Calculated properties

formula, symmetry, system, method, remark, result
MnN2S2, P-1, -, r2SCAN+rVV10, without LO-TO splitting, highest Γ-point phonon frequency 2402 cm⁻¹
CaGd2O4, Fd-3m, -, DFT-r2SCAN, -, phonon contribution to the Helmholtz free energy (T = 50 K) 52 meV atom⁻¹; phonon contribution to the Helmholtz free energy (T = 100 K) 50 meV atom⁻¹; phonon contribution to the Helmholtz free energy (T = 200 K) 39 meV atom⁻¹; phonon contribution to the Helmholtz free energy (T = 298 K) 19 meV atom⁻¹; phonon contribution to the Helmholtz free energy (T = 600 K) -82 meV atom⁻¹; phonon contribution to the Helmholtz free energy (T = 1000 K) -272 meV atom⁻¹
ScNb3P6O24, R3, -, DFT-r2SCAN, -, position of the strongest infrared absorption band 922 cm⁻¹; I_IR of the strongest band 9617 km/mol; sum of IR intensities 54846 km/mol; maximum polar LO phonon wavenumber 1299 cm⁻¹
MgNiO2, R-3m, at 600 K, r2SCAN+U, -, κ_L along a in a single 100 nm grain 9.3 W/m-K; lattice thermal conductivity κ_L of an individual 100 nm crystallite along the b axis 9.3 W/m-K; intragrain lattice thermal conductivity along c for a grain size of 100 nm 6.2 W/m-K
CrAsSe3, Pnma, at 300 K, r2SCAN+rVV10, -, κ_lat (a axis) 1.5 W/m-K; lattice thermal conductivity along [010] 7.2 W/m-K; phonon thermal conductivity parallel to c 0.88 W/m-K
chalcopyrite copper aluminium diselenide, I-42d, -, DFT-r2SCAN, -, maximum polar LO phonon wavenumber 388 cm⁻¹
Cu2CaSiS4, I-42m, -, DFT-r2SCAN, -, largest electro-optic tensor element r_ij 1.94 pm/V; maximum electro-optic figure of merit n³r 29.1 pm/V; largest n³r divided by the dielectric constant along the field 3.13 pm/V
TbVO3, Pnma, -, r2SCAN+U, -, "u_rms(Tb) along a at 298 K 0.060 Å; RMS atomic displacement (Tb, b axis, 298 K) 0.067 Å; r.m.s. amplitude of thermal vibration of Tb along the c-axis at T = 298 K 0.066 Å; u_rms(V) along a at 298 K 0.056 Å; RMS atomic displacement (V, b axis, 298 K) 0.056 Å; r.m.s. amplitude of thermal vibration of V along the c-axis at T = 298 K 0.057 Å"
GaHg2CuTe4, I-42m, holes, r2SCAN + SOC, "The undoped crystal's own electrons and holes change the coefficient by 10 μV/K or more up to 10¹⁹ per cm³ at 300 K, up to 10¹⁹ at 600 K and up to 10²⁰ at 900 K, and the second set's often at heavier doping and lower temperature too. Those values, of which some even have their sign reversed, hang on the gap, and on giving electrons and holes the same relaxation time. r2SCAN usually makes a gap too narrow", Seebeck coefficient at 600 K and a carrier concentration of 1e+18 cm⁻³ -53 uV/K; Seebeck coefficient at 600 K and a carrier concentration of 1e+19 cm⁻³ 119 uV/K; Seebeck coefficient at 600 K and a carrier concentration of 1e+20 cm⁻³ 161 uV/K; Seebeck coefficient at 600 K and a carrier concentration of 1e+21 cm⁻³ 60 uV/K
SnCoZnO4, Imma, -, r2SCAN+U, -, "constant-volume specific heat (Cv, 298 K) 0.443 J g⁻¹ K⁻¹"
Fe2Nd2O3Se2, I4/mmm, at 300 K, DFT-r2SCAN, -, median free path ℓ of the phonons that carry heat 8.0 nm; median v_g of heat-carrying phonons 2.4 km/s; median phonon lifetime (heat-carrying modes) 4.2 ps
VAg3Se3S, R3m, holes, HSE06 + SOC, -, Seebeck coefficient at room temperature and a carrier concentration of 1e+18 cm⁻³ 455 uV/K; Seebeck coefficient at room temperature and a carrier concentration of 1e+19 cm⁻³ 266 uV/K; Seebeck coefficient at room temperature and a carrier concentration of 1e+20 cm⁻³ 144 uV/K; Seebeck coefficient at room temperature and a carrier concentration of 1e+21 cm⁻³ 67 uV/K
Sr3P6O6N8, P-3, at 600 K, DFT-r2SCAN, -, median free path ℓ of the phonons that carry heat 2.5 nm; median v_g of heat-carrying phonons 2.5 km/s; median phonon lifetime (heat-carrying modes) 1.5 ps
CuYCaTe3, P21/m, at 300 K, r2SCAN+rVV10, -, percentage ratio of third-order to harmonic forces under classical thermal sampling 22; four-phonon percentage of the total scattering rate of heat-carrying phonons 16; percent of lattice heat conduction due to interband phonon tunneling 12
MnBa2Se3, Pnma, at 300 K, r2SCAN+rVV10, -, upper cut-off frequency enclosing 50% of the integrated spectral thermal conductivity κ(ω) for 100 nm grains 47 cm⁻¹; upper cut-off frequency enclosing 90% of the integrated spectral thermal conductivity κ(ω) for 100 nm grains 100 cm⁻¹
Zr2HfCa3N6, C2/m, holes, r2SCAN + SOC, "The undoped crystal's own electrons and holes change the coefficient by 10 μV/K or more up to 10¹⁸ per cm³ at 900 K, and the second set's often at heavier doping and lower temperature too. Those values hang on the gap, and on giving electrons and holes the same relaxation time. r2SCAN usually makes a gap too narrow. HSE06 gives these bands a gap of 1.38 eV", largest ratio of power factor to scattering time at 600 K with a thermopower of at least 100 μV/K in magnitude 17 ×10¹⁰ W/(m K² s)
CuNb2O6, Pbcn, -, PBEsol+U, -, electronic contribution to the dielectric constant 6.06; ionic dielectric constant ε_ion 18.8; RI 2.46; birefringence 0.031; reflectivity below the band gap 0.178; electronic polarizability α_e 15.2 Å³ per formula unit
ν-dysprosium borate, P-1, -, DFT-r2SCAN, -, static relative permittivity 11.6
MgBiTeO6, P-31c, -, DFT-r2SCAN, has imaginary modes; without LO-TO splitting, highest Γ-point phonon frequency 677 cm⁻¹
Zn2NBr, Pna21, n-type conduction, HSE06 + SOC, -, maximum S²σ/τ at room temperature 2.0 ×10¹⁰ W/(m K² s); maximum S²σ/τ at 600 K 5.6 ×10¹⁰ W/(m K² s); maximum S²σ/τ at 900 K 10 ×10¹⁰ W/(m K² s)
ZnAg2SiSe4, I-4, -, DFT-r2SCAN, -, ordinary index of refraction n_o (E ⊥ c) 2.677; refractive index n_c (E ∥ c) 2.617
Al(OH)2Br·2H2O, C2/c, holes, HSE06 + SOC, "The holes are so heavy that they may hop rather than move in bands, which the calculation assumes", Seebeck coefficient at 900 K and a carrier concentration of 1e+18 cm⁻³ 862 uV/K; Seebeck coefficient at 900 K and a carrier concentration of 1e+19 cm⁻³ 663 uV/K; Seebeck coefficient at 900 K and a carrier concentration of 1e+20 cm⁻³ 465 uV/K; Seebeck coefficient at 900 K and a carrier concentration of 1e+21 cm⁻³ 267 uV/K
Ba2SiTe4, P21/m, -, r2SCAN + SOC, -, "S (undoped, highest-σ direction, 600 K) 435 uV/K; S (undoped, highest-σ direction, 900 K) 299 uV/K; intrinsic Seebeck coefficient along the second most conductive axis at 600 K -730 uV/K; intrinsic Seebeck coefficient along the second most conductive axis at 900 K -570 uV/K; intrinsic thermopower along the third most conductive direction at 600 K 786 uV/K; intrinsic thermopower along the third most conductive direction at 900 K 489 uV/K"
NiSrTeO6, P312, -, DFT-r2SCAN, -, powder SHG coefficient 9.49 pm/V; maximum second-order NLO coefficient d for co-polarized fundamental and SH waves 13.7 pm/V; Miller δ 0.180 pm/V